Simulation summary

compound, case, theory, remark, result
gaseous MoCl3(NCMe)⁻, "quintet, anion of: (acetonitrile)trichloromolybdenum", ωB97X-D3(BJ), -, max. bond angle Cl-Mo-N 180 °
the gas-phase dissociative ionization e⁻ + CH2FCHF → C2H3F + F⁺ + 2 e⁻, "parent molecule: 1,2-difluoroethyl radical", CCSD(T)//ωB97X-D3(BJ), not checked against measurements, thermochemical reaction threshold ΔE(0 K) 19.21 eV
gas-phase dissociation PdCp(allyl) → Pd(allyl) + Cp, -, ωB97M-V//ωB97X-D3(BJ), not checked against measurements, dissociation energy at 0 K 3.05 eV
gas-phase reaction V(NMe2)4 + H2O → V(NMe2)3(OH) + HNMe2, -, PBE0-D3(BJ), not checked against measurements; the barrier from the reactants' complex may be much higher, "ΔH‡ (298 K), one step, relative to separated reactants 15.2 kJ/mol; ΔS‡ (298 K, 1 bar), one step, relative to separated reactants -152 J/(mol K)"
Si3Ge (P-4m2) with B on 1.56% of the Ge sites (1.9×10²⁰ cm⁻³), "ordered alloy, periodic array of neutral dopants, at the undoped r2SCAN lattice, no spin-orbit coupling", TASK on r2SCAN geometries, not checked against measurements, energy of the conduction valley at 0.33 of the way from Γ to Z relative to the band edge (undoped host) 0.254 eV; change on doping in the energy of the conduction valley at 0.33 of the way from Γ to Z relative to the band edge -0.007 eV
the gas-phase dissociation SnMe(OMe)3 → Sn(OMe)3 + CH3, -, PBE0-D3(BJ)//ωB97X-D3(BJ), not checked against measurements, dissociation energy at 0 K 2.75 eV
perovskite modification of SrHfO3, "pseudomorphic (110) layer, equibiaxial strain 0%, crystal symmetry P-1, pseudocubic axis convention a ≤ b", r2SCAN+rVV10, this method missed its lab check; r2SCAN+rVV10 missed a lab check of how strain shifts anatase's soft mode, soft-mode frequency along the a axis 131 cm⁻¹; frequency of the b-polarised soft phonon 135 cm⁻¹; frequency of the soft mode polarized along c 135 cm⁻¹; fractional soft-mode contribution to ε_ion along a 0.23; fraction of the b-axis ionic permittivity due to the soft mode 0.11; proportion of the ionic dielectric response along c arising from the soft phonon 0.12
lone palladium atom on a free-standing one-layer 1H-MoS2 membrane with a small pore of two neighbouring missing S columns, -, HSE06+rVV10 on r2SCAN+rVV10 geometries, not checked against measurements, energy barrier for passing through the monolayer from the landing site 2.51 eV